Computed values

F⁻ + WO⁺ ion-pair channel of gas-phase WOF under electron impact / ωB97M-V//ωB97X-D3(BJ) (remark: not checked against measurements) / thermochemical threshold Eth(0 K): 10.51 eV
reaction PO2H(g) + e⁻ → PO2⁺(g) + H(g) + 2e⁻ / ωB97M-V//ωB97X-D3(BJ) (remark: not checked against measurements) / thermochemical threshold Eth(0 K): 14.22 eV
electron-induced loss of a singly charged hydrogen cation from gas-phase SiHBrI leaving neutral SiBrI and 2 free electrons / B2GP-PLYP-D3(BJ)//ωB97X-D3(BJ) (remark: not checked against measurements) / thermochemical threshold Eth(0 K): 15.63 eV
gas-phase dissociative ionization e⁻ + As(vinyl)3 → As(vinyl)2⁺ + C2H3 + 2 e⁻ / CCSD(T)//ωB97X-D3(BJ) (remark: not checked against measurements) / thermochemical threshold Eth(0 K): 10.33 eV
gas-phase dissociative ionization e⁻ + ZrCp(OH) → Zr(OH)⁺ + Cp + 2 e⁻ / CCSD(T)//ωB97X-D3(BJ) (remark: not checked against measurements) / thermochemical threshold Eth(0 K): 10.89 eV
reaction CHClI2(g) + e⁻ → CHClI⁺(g) + I(g) + 2e⁻ / B2GP-PLYP-D3(BJ)//ωB97X-D3(BJ) (remark: this method's mean absolute error is over its lab check's limit) / thermochemical threshold Eth(0 K): 9.82 eV
electron-impact dissociative attachment of IrF3(OH) gas forming IrF2(OH) and F⁻ / PBE0-D3(BJ)//ωB97X-D3(BJ) (remark: not checked against measurements) / thermochemical threshold Eth(0 K): 0.53 eV
the gas-phase dissociative electron attachment e⁻ + RuF3Cl → RuF2Cl⁻ + F / B2GP-PLYP-D3(BJ)//ωB97X-D3(BJ) (remark: not checked against measurements; a ground state's spin is unsure) / thermochemical threshold Eth(0 K): -0.01 eV
gas-phase ion-pair formation e⁻ + Ge(OH)(dmamp) → Ge(OH)⁻ + dmamp⁺ (rearranged) + e⁻, dmamp: 1-dimethylamino-2-methyl-2-propoxo / B2GP-PLYP-D3(BJ)//ωB97X-D3(BJ) (remark: not checked against measurements) / thermochemical threshold Eth(0 K): 8.69 eV
the gas-phase dissociative ionization e⁻ + Ru(allyl)Cl(CO) → Ru(allyl)(CO)⁺ + Cl + 2 e⁻ / PBE0-D3(BJ)//ωB97X-D3(BJ) (remark: not checked against measurements) / thermochemical threshold Eth(0 K): 10.98 eV
gas-phase dissociative ionization e⁻ + SiF2(NHMe) → SiF(NHMe) + F⁺ + 2 e⁻ / PBE0-D3(BJ)//ωB97X-D3(BJ) (remark: not checked against measurements) / thermochemical threshold Eth(0 K): 21.93 eV
dissociative electron capture by gaseous InH2Br to give InHBr⁻ and atomic hydrogen / ωB97M-V//ωB97X-D3(BJ) (remark: not checked against measurements) / thermochemical threshold Eth(0 K): 0.69 eV
gas-phase dissociative ionization e⁻ + Rh(acac)(C2H4)2 → Rh(acac)(C2H4)⁺ + C2H4 + 2 e⁻, acac: acetylacetonato / r²SCAN-D4//ωB97X-D3(BJ) (remark: not checked against measurements) / thermochemical threshold Eth(0 K): 8.83 eV
gas-phase DI process e⁻ + Cu(CO)3 → 2e⁻ + Cu(CO)2⁺ + CO / PBE0-D3(BJ)//ωB97X-D3(BJ) (remark: not checked against measurements) / thermochemical threshold Eth(0 K): 7.23 eV
Cl⁻ + SiFCl⁺ ion-pair channel of gas-phase SiFCl2 under electron impact / CCSD(T)//ωB97X-D3(BJ) (remark: not checked against measurements) / thermochemical threshold Eth(0 K): 9.29 eV
gas-phase DI process e⁻ + Rh(SiH3)(CO) → 2e⁻ + Rh(CO)⁺ + SiH3 / r²SCAN-D4//ωB97X-D3(BJ) (remark: not checked against measurements) / thermochemical threshold Eth(0 K): 10.92 eV
gas-phase ion-pair formation e⁻ + WOCl4(SMe2) → WOCl4⁻ + Me2S⁺ + e⁻ / ωB97M-V//ωB97X-D3(BJ) (remark: not checked against measurements) / thermochemical threshold Eth(0 K): 5.45 eV
gas-phase dissociative ionization e⁻ + MoEtCl3 → MoCl3 + C2H5⁺ + 2 e⁻ / ωB97M-V//ωB97X-D3(BJ) (remark: not checked against measurements) / thermochemical threshold Eth(0 K): 10.12 eV
the gas-phase ion-pair formation e⁻ + NiCl2(AsH3) → NiCl2⁻ + AsH3⁺ + e⁻ / CCSD(T)//ωB97X-D3(BJ) (remark: not checked against measurements) / thermochemical threshold Eth(0 K): 7.28 eV
gas-phase dissociative ionization e⁻ + SnH3(tBu) → SnH2(tBu) + H⁺ + 2 e⁻ / ωB97M-V//ωB97X-D3(BJ) (remark: not checked against measurements) / thermochemical threshold Eth(0 K): 16.65 eV
electron-impact dissociative attachment of SiF3Cl gas forming SiF2Cl and F⁻ / ωB97M-V//ωB97X-D3(BJ) (remark: not checked against measurements) / thermochemical threshold Eth(0 K): 3.57 eV
gas-phase dissociative ionization e⁻ + IrCp(CO)(NMe3) → IrCp(CO)⁺ + NMe3 + 2 e⁻ / B2GP-PLYP-D3(BJ)//ωB97X-D3(BJ) (remark: not checked against measurements) / thermochemical threshold Eth(0 K): 8.91 eV
the gas-phase ion-pair formation e⁻ + ReCl3 → ReCl2⁺ + Cl⁻ + e⁻ / B2GP-PLYP-D3(BJ)//ωB97X-D3(BJ) (remark: not checked against measurements) / thermochemical threshold Eth(0 K): 8.63 eV
gas-phase ion-pair formation e⁻ + Hnacnac → CH3NHC(CH2)CHC(CH3)NCH3⁺ (rearranged) + H⁻ + e⁻, parent molecule: N,N'-dimethyl-2,4-pentanediimine (enamine) / r²SCAN-D4//ωB97X-D3(BJ) (remark: not checked against measurements) / thermochemical threshold Eth(0 K): 9.74 eV
electron-induced loss of a singly charged chlorine cation from gas-phase SbFCl2 leaving neutral SbFCl and 2 free electrons / ωB97M-V//ωB97X-D3(BJ) (remark: not checked against measurements) / thermochemical threshold Eth(0 K): 16.45 eV
electron-impact dissociative attachment of BCl(OH)2 gas forming B(OH)2 and Cl⁻ / PBE0-D3(BJ)//ωB97X-D3(BJ) (remark: not checked against measurements) / thermochemical threshold Eth(0 K): 1.63 eV
electron-attachment-induced CO loss from gas-phase PtCl(CO)2 giving PtCl(CO)⁻ / CCSD(T)//ωB97X-D3(BJ) (remark: not checked against measurements) / thermochemical threshold Eth(0 K): -2.78 eV
gas-phase dissociative electron attachment e⁻ + InCl(OEt) → In(OEt)⁻ + Cl / ωB97M-V//ωB97X-D3(BJ) (remark: not checked against measurements) / thermochemical threshold Eth(0 K): 1.90 eV
gas-phase dissociative ionization e⁻ + As(tBu)Cl2 → As(tBu)Cl⁺ + Cl + 2 e⁻ / PBE0-D3(BJ)//ωB97X-D3(BJ) (remark: not checked against measurements) / thermochemical threshold Eth(0 K): 11.12 eV
dissociative electron capture by gaseous TaF2Cl2 to give TaFCl2⁻ and atomic fluorine / CCSD(T)//ωB97X-D3(BJ) (remark: not checked against measurements) / thermochemical threshold Eth(0 K): 4.52 eV
gas-phase dissociative electron attachment e⁻ + SnH(OMe)2 → Sn(OMe)2⁻ + H / r²SCAN-D4//ωB97X-D3(BJ) (remark: not checked against measurements) / thermochemical threshold Eth(0 K): 0.25 eV
gas-phase dissociative ionization e⁻ + GeMe3(OH) → GeMe2(OH) + CH3⁺ + 2 e⁻ / B2GP-PLYP-D3(BJ)//ωB97X-D3(BJ) (remark: not checked against measurements) / thermochemical threshold Eth(0 K): 13.14 eV